{"compound": "Si2N2O", "space_group": "Cmc21", "method": "PBE+D3(BJ)", "calculated minimum direct band gap [eV]": 5.042}
{"compound": "CuPt-ordered GaInAs2(11-20) surface", "space_group": "No. 160", "system": "t_film = 8.4 Å", "method": "PBE+D3", "calculated minimum direct band gap [eV]": 0.943, "observed": "bulk Ga0.5In0.5As (alloy, F-43m): band gap = 0.81 eV"}
{"compound": "Ag2In5", "space_group": "C2/m", "system": "(100) surface, 5.0 Å film", "method": "DFT-PBEsol", "workfunction [eV]": 4.03}
{"compound": "trigonal Al2Mg(0001) surface", "space_group": "No. 164", "system": "t_film = 21.5 Å", "method": "DFT-PBE", "surface energy per unit area [J/m^2]": 0.92}